First-principles data

- In5As2Sb3 (Cm, No. 8), neutral H at an interstitial site, 30-atom supercell, referenced to the pure elements: r²SCAN (remark: doubtful) formation enthalpy 1.33 eV
- CuHg2GaTe4 (I-4, No. 82), neutral Te on the Hg site (site 1 of 2), 32-atom supercell, referenced to the pure elements: PBEsol (remark: doubtful) formation enthalpy 1.58 eV
- Cu2Ti3O8 (C2/m, No. 12), neutral Ti-site vacancy (site 2 of 2), 26-atom supercell, referenced to the pure elements: PBEsol (remark: not the ground state; doubtful) formation enthalpy 12.30 eV
- HfZrSbAs (P-3m1, No. 164), neutral Sb interstitial, 32-atom supercell, referenced to the pure elements: PBEsol formation enthalpy 4.30 eV
- HfPtPd2Te8 (P3m1, No. 156), neutral Te-site vacancy (site 1 of 8), 36-atom supercell, referenced to the pure elements: r²SCAN formation enthalpy 0.99 eV
- Ba4PtPd2 (I-42d), neutral Pt vacancy, 28-atom cell, from the pure elements: r²SCAN formation enthalpy 1.63 eV
- half-Heusler NbCoGe, neutral Co interstitial, 48-atom supercell, referenced to the pure elements: mBEEF (remark: doubtful: it includes the strain energy of another functional's geometry) formation enthalpy 0.94 eV
- V3FeGaSe8 (R3m, No. 160), neutral Se-site vacancy (next to 1 Ga and 3 V), 26-atom supercell, referenced to the pure elements: PBEsol (remark: doubtful) formation enthalpy 2.37 eV
- GaAl3As4 (R3m, No. 160), neutral Ga on the Al site (site 1 of 3), -2% biaxial strain in the (0001) plane (cubic {111}), 32-atom supercell, referenced to the pure elements: PET-OMat-S (machine-learned potential) formation enthalpy 0.31 eV
- Y3PtNi8 (Cm, No. 8), neutral Y-site vacancy (next to 12 Ni, 1 Pt and 3 Y), 36-atom supercell, referenced to the pure elements: MS1 (remark: doubtful: it includes the strain energy of another functional's geometry) formation enthalpy 2.81 eV
- MgCdZn6S8 (P-42m), neutral Zn-on-S antisite (next to 1 Mg and 3 Zn), 32-atom cell, from the pure elements: SevenNet-0 (machine-learned potential) formation enthalpy 3.72 eV
- Mg5VO6 (C2/m, No. 12), neutral F at an interstitial site, 36-atom supercell, referenced to the pure elements: HSE06 (remark: doubtful: it includes the strain energy of another functional's geometry) formation enthalpy 0.68 eV
- Mo2Ge3 (C2/m), neutral Ge vacancy (site 3 of 3), 30-atom cell, Mo-rich: r2SCAN+D3(BJ) (remark: doubtful: it includes the strain energy of another functional's geometry) formation enthalpy 2.90 eV
- In6GaAs5Sb2 (Cm, No. 8), neutral As on the In site (site 5 of 6), 42-atom supercell, referenced to the pure elements: PET-OMat-S (machine-learned potential) formation enthalpy 1.40 eV
- La2AgAl7 (P4mm, No. 99), neutral La-site vacancy (next to 16 Al), 40-atom supercell, referenced to the pure elements: LAK (remark: doubtful: it includes the strain energy of another functional's geometry) formation enthalpy 3.75 eV
- Rh2AgZn3 (Cmmm), neutral Ag-on-Zn antisite (14-fold site), 24-atom cell, from the pure elements: PBEsol formation enthalpy 1.23 eV
- In3GaAl4P8 (P3m1, No. 156), neutral P-site vacancy (site 3 of 8), 48-atom supercell, referenced to the pure elements: HSE06 (remark: doubtful: it includes the strain energy of another functional's geometry) formation enthalpy 2.91 eV
- La2AsTe (P4/mmm), neutral Te-on-As antisite, 32-atom cell, from the pure elements: HSE06 (remark: doubtful: it includes the strain energy of another functional's geometry) formation enthalpy -0.24 eV
- WMo5N6 (R32, No. 155), neutral Mo-site vacancy (site 1 of 3), 48-atom supercell, referenced to the pure elements: PBEsol formation enthalpy -0.82 eV
- Li2In2SiS6 (Cc), neutral In-on-Li antisite (site 2 of 2), 44-atom cell, from the pure elements: HSE06 formation enthalpy 2.68 eV
- Ti2NbCN2 (I4mm, No. 107), neutral N-site vacancy (next to 4 Nb and 2 Ti), 54-atom supercell, referenced to the pure elements: r2SCAN+rVV10 formation enthalpy 2.58 eV
- Hf2TaNb3N6 (P3m1, No. 156), neutral N-site vacancy (site 3 of 6), 48-atom supercell, referenced to the pure elements: HSE06 (remark: doubtful: it includes the strain energy of another functional's geometry) formation enthalpy 3.17 eV
- MgCd3Zn2O6 (R3, No. 146), neutral O-site vacancy (site 1 of 4), 24-atom supercell, referenced to the pure elements: LDA (remark: doubtful: it includes the strain energy of another functional's geometry) formation enthalpy 2.85 eV
- HgZn4S5 (I-4), neutral S vacancy (next to 1 Hg and 3 Zn), 30-atom cell, from the pure elements: SevenNet-l3i5 (machine-learned potential) formation enthalpy 2.30 eV
- Cu9Zn2Ge (P4/mmm), neutral Zn-on-Ge antisite, 48-atom cell, from the pure elements: PBEsol formation enthalpy -0.16 eV
- CaAuAl4Ge2 (R-3m, No. 166), neutral C at an interstitial site, 32-atom supercell, referenced to the pure elements: PBEsol formation enthalpy 2.93 eV
- W7Mo (Im-3m, No. 229), neutral W-site vacancy (next to 2 Mo and 6 W), Mo-rich environment, 32 atoms per supercell: optB88-vdW (remark: doubtful: it includes the strain energy of another functional's geometry) formation enthalpy 3.05 eV
- ZrNi3Ge2Si2 (Pm, No. 6), neutral Si on the Ge site (6-fold site), 32-atom supercell, referenced to the pure elements: PBEsol formation enthalpy -0.76 eV
- Ga6P4AsSb (Pm, No. 6), neutral P-site vacancy (site 2 of 4), 24-atom supercell, referenced to the pure elements: r2SCAN+D3(BJ) (remark: doubtful: it includes the strain energy of another functional's geometry) formation enthalpy 3.40 eV
- BaLaFeBiO6 (Cm, No. 8), neutral Bi interstitial, 30-atom supercell, referenced to the pure elements: PBEsol formation enthalpy 5.18 eV
- Sc5Pd4Au (P4/mmm, No. 123), neutral Pd-site vacancy (site 1 of 2), 40-atom supercell, referenced to the pure elements: r2SCAN-L (remark: doubtful: it includes the strain energy of another functional's geometry) formation enthalpy 2.08 eV
- PdPtGe (P31m, No. 157), neutral Pd-site vacancy, 27-atom supercell, referenced to the pure elements: MS0 (remark: doubtful: it includes the strain energy of another functional's geometry) formation enthalpy 1.04 eV